Formula	Case	Functional	Remark	Result
otherwise clean AlN(11-20)	reaction NH2* → NH* + H* (decomposition of an adsorbed fragment; the group's H moves to a surface N atom that is three or more bonds from its site, and its N atom bonds to a surface Al atom that is two bonds from its site) at two bonded surface atoms (Al-NH2 and N-H), simulation cell of area 1.07 nm²	RPBE//r2SCAN+rVV10	not checked against measurements	reaction energy 1.60 eV
hydroxylated m-ZrO2(-111) with 4.5 × 10¹⁴ bridging OH/cm²	reaction Si(nPr)(OMe)3 → Si(nPr)(OMe)2* + OMe* (Si(nPr)(OMe)3 = trimethoxy(propyl)silane), supercell area of 1.33 nm²	ωB97M-V//r2SCAN+rVV10	not checked against measurements	reaction energy from the separated reactants to the adsorbed products -1.98 eV
clean Mo(110) surface	reaction MoCl5 → MoCl4* + Cl* at a full inhibitor layer of N,N-dimethylaniline (bound by PhNMe2 → C8H10N* + ½ H2; 2.0 per nm²), supercell area of 1.54 nm²	rev-vdW-DF2//r2SCAN+rVV10	not checked against measurements	reaction energy from the separated reactants to the adsorbed products -2.32 eV
H-terminated Si(100)-(2×1), one H per surface dimer atom	reaction Si-H* + SnCl4 → Si-SnCl3* + HCl, supercell area of 1.18 nm²	r2SCAN+rVV10	not checked against measurements	reaction energy from the separated reactants to the separated products -0.29 eV
SiOCN glass (H atomic fraction 11%, model stoichiometry Si40O40N18C10H14)	reaction Si-O + HF → Si-F + H-O of one molecule with one Si-O bond, one scissile bond of 1.63 Å selected for a low-lying transition state, with 4 O around the target Si and 2 Si around the leaving O, whose other bond is at 144° to it	rev-vdW-DF2 on r2SCAN+rVV10 geometries	the same calculation in r2SCAN+rVV10 missed its lab check on reaction energies; the glass is a bond-switching model	reaction energy relative to the gas-phase molecule and the pristine glass (negative = exothermic) -1.13 eV
elementary step IrO(acac)* → IrO* + acac* over the Ir(111) slab	acac: acetylacetonate	rev-vdW-DF2	this method puts whole depositions too far uphill	ΔE_rxn (species adsorbed separately) -0.57 eV
the reaction CCCCC* → CCCC* + C* on Al-terminated Al3Ti(110)	-	rev-vdW-DF2	not checked against measurements	ΔE_rxn (species adsorbed separately) 0.71 eV
breakdown of CH3NCH already adsorbed on tungsten (110) into CH3N* and CH*	-	rev-vdW-DF2	not checked against measurements	ΔE_rxn (species adsorbed separately) -1.26 eV
amorphous GeS2 network	reaction S-S + HF → S-F + H-S of one molecule with one S-S bond, at one 2.06 Å bond picked for a low transition state, with the attacked S bonded to 2 S, and the leaving S to 1 S and 1 Ge at an angle of 96° to the bond	r2SCAN on r2SCAN+rVV10 geometries	the same calculation in r2SCAN+rVV10 missed its lab check on reaction energies; a learned potential made the glass	reaction energy relative to the gas-phase molecule and the pristine glass (negative = exothermic) 1.35 eV
cyclo[C(CH(CH3)2)CH2CH2CH(CH3)CH2CH2]* → cyclo[C(CH(CH3)2)CH2CH2CH(CH3)CH2CH]* + H* on Ru(0001)	-	r2SCAN+rVV10//rev-vdW-DF2	not checked against measurements	ΔE_rxn (species adsorbed separately) -0.84 eV
TaNF4(ads) → TaNF3(ads) + F(ads) on ε-TaN(10-11) (N termination)	-	rev-vdW-DF2	this method puts whole depositions too far uphill	ΔE_rxn (species adsorbed separately) -1.05 eV
the reaction Rh(CH2CHCH2)2* → Rh(CH2CHCH2)(CH2CHCH)* + H* on Rh(111)	-	r2SCAN+rVV10//rev-vdW-DF2	this method puts whole depositions too far uphill; the slab's lower magnetic state isn't used	ΔE_rxn (species adsorbed separately) -0.62 eV